Compound	Symmetry	Case	Method	Remark	Result
CaPd2SiP	I4mm	(100) surface, 8.2 Å film	r2SCAN-L	doubtful: it includes the strain energy of another functional's geometry	surface energy γ 1.1 J/m²
Zr3PtPd2Zn3(10-10) surface	P-62m, hexagonal	film thickness 18.5 Å	PBEsol	-	N(E) within ~0.2 eV of E_F 0.764 states/eV per atom